When Na2Th5(CN2)2N6 [P-3m1] is calculated with r2SCAN, the ⟨γ⟩_Wulff is 0.53 J/m2, the surface area fraction of the dominant form on the equilibrium crystal shape is 54 %, the ECS flatness is 2.52, the elongation of the Wulff shape is 1, the sphericity of the equilibrium crystal shape is 0.74 and the E$_{form}$ (5 nm NP) is -1.272 eV per atom. When Nd4CdS5F4 [P4/nmm] is calculated with r2SCAN, the ⟨γ⟩_Wulff is 0.62 J/m2, the surface area fraction of the dominant form on the equilibrium crystal shape is 49 %, the ECS flatness is 2.05, the elongation of the Wulff shape is 1, the sphericity of the equilibrium crystal shape is 0.82 and the E$_{form}$ (5 nm NP) is -2.871 eV per atom. When YCu2TlP2 [P-3m1] (face: (0 0 1)) is calculated with r2SCAN, the ⟨γ⟩_Wulff is 0.46 J/m2, the surface area fraction of the dominant form on the equilibrium crystal shape is 59 %, the ECS flatness is 3.62, the elongation of the Wulff shape is 1, the E$_{form}$ (5 nm NP) is -0.571 eV per atom and the A({0001})/A$_{total}$ from the Wulff construction is 59 %. We ran r2SCAN+rVV10 on EuPb$_{2}$As$_{2}$ [P$\bar{3}$m1] (face: (0 0 1)) and found that its ⟨γ⟩_Wulff is 0.38 J/m2, its surface area fraction of the dominant form on the equilibrium crystal shape is 51 %, its ECS flatness is 2.9, its elongation of the Wulff shape is 1, its E$_{form}$ (5 nm NP) is -0.570 eV per atom and its A({0001})/A$_{total}$ from the Wulff construction is 51 %. We ran r2SCAN+rVV10 on ScTiSb [Cmcm] and found that its ⟨γ⟩_Wulff is 1.07 J/m2, its surface area fraction of the dominant form on the equilibrium crystal shape is 41 %, its ECS flatness is 1.75, its elongation of the Wulff shape is 1 and its E$_{form}$ (5 nm NP) is -0.580 eV per atom. We ran r2SCAN on Hf$_{2}$N$_{2}$Te [P$\bar{3}$m1] and found that its ⟨γ⟩_Wulff is 0.70 J/m2, its ECS flatness is 1.21, its elongation of the Wulff shape is 1 and its E$_{form}$ (5 nm NP) is -1.528 eV per atom. We ran r2SCAN on TmGaO$_{3}$ [P6$_{3}$cm] and found that its ⟨γ⟩_Wulff is 1.29 J/m2 and its ECS flatness is 1. We ran r2SCAN on Ba$_{3}$LaRhO$_{6}$ [R$\bar{3}$c] and found that its ⟨γ⟩_Wulff is 0.90 J/m2, its surface area fraction of the dominant form on the equilibrium crystal shape is 49 %, its ECS flatness is 1, its elongation of the Wulff shape is 1.7, its sphericity of the equilibrium crystal shape is 0.91 and its E$_{form}$ (5 nm NP) is -2.560 eV per atom. When HfSi3 [Cmcm] is calculated with PBEsol, the ⟨γ⟩_Wulff is 1.45 J/m2, the ECS flatness is 1.09, the elongation of the Wulff shape is 1.03, the sphericity of the equilibrium crystal shape is 0.94 and the E$_{form}$ (5 nm NP) is -0.255 eV per atom. When CaNd4S5F4 [P4/nmm] is calculated with r2SCAN, the ⟨γ⟩_Wulff is 0.66 J/m2, the surface area fraction of the dominant form on the equilibrium crystal shape is 46 %, the ECS flatness is 1.88, the elongation of the Wulff shape is 1, the sphericity of the equilibrium crystal shape is 0.83 and the E$_{form}$ (5 nm NP) is -3.105 eV per atom. We ran r2SCAN on CaNdNi$_{2}$ [R3m] and found that its ⟨γ⟩_Wulff is 0.74 J/m2, its surface area fraction of the dominant form on the equilibrium crystal shape is 47 %, its ECS flatness is 2.34, its elongation of the Wulff shape is 1, its sphericity of the equilibrium crystal shape is 0.83 and its E$_{form}$ (5 nm NP) is -0.025 eV per atom. When LiSiON [P4$_{2}$/m] is calculated with r2SCAN, the ⟨γ⟩_Wulff is 0.83 J/m2, the surface area fraction of the dominant form on the equilibrium crystal shape is 80 %, the ECS flatness is 1, the elongation of the Wulff shape is 2.31, the sphericity of the equilibrium crystal shape is 0.78 and the E$_{form}$ (5 nm NP) is -1.929 eV per atom.